ωB97M-V//PBE0-D3(BJ) gives the gas-phase reaction Pt(CO)4 → Pt(CO)3 + CO (remark: not checked against measurements) a bond dissociation enthalpy, ΔH_298 of 46.6 kJ mol⁻¹, a Gibbs free energy of reaction at 298 K and 1 bar of 0.0 kJ mol⁻¹, a Gibbs free energy of reaction at 500 K and 1 bar of -32 kJ mol⁻¹ and a Gibbs free energy of reaction at 700 K and 1 bar of -64 kJ mol⁻¹.
PBE0-D3(BJ) gives the gas-phase reaction GaH3(NMe3) → GaH3 + NMe3 (remark: this method missed its lab check) a bond dissociation enthalpy, ΔH_298 of 103.6 kJ mol⁻¹ and a ΔrS(298 K, 1 bar) of 149 J/(mol K).
PBE0-D3(BJ) predicts that the gas-phase reaction LaBr2 → LaBr + Br (remark: not checked against measurements; a ground state's spin is unsure) has a bond dissociation enthalpy, ΔH_298 of 445.7 kJ mol⁻¹ and a ΔrS(298 K, 1 bar) of 105 J/(mol K).
r²SCAN-D4//PBE0-D3(BJ) predicts that the gas-phase reaction CoCp(CO)(OH2) → CoCp(CO) + H2O (remark: this method missed its lab check; a ground state's spin is unsure) has a bond dissociation enthalpy, ΔH_298 of 28.4 kJ mol⁻¹.